Computed values

## ordered In0.25Al0.75N (Amm2, orthorhombic), -1.5% (001) biaxial strain
DFT-HSE06 results
calculated direct band gap: 3.196 eV

## Ca-Ir-Rh-Ag compound Ca4IrRh3Ag2 (Cm, monoclinic)
DFT-PBEsol results
polycrystalline longitudinal elastic wave velocity vl: 4.280 km s⁻¹
aggregate shear-wave velocity VS: 2.127 km s⁻¹
elastic Debye temperature θD: 259.3 K